First-principles data

HSE06 run on Na6Cd7S10 (Cm) finished: calculated band-gap energy = 2.23 eV [experiment: Na6Cd7S10 (monoclinic): band gap = 2.62 eV (298 K)]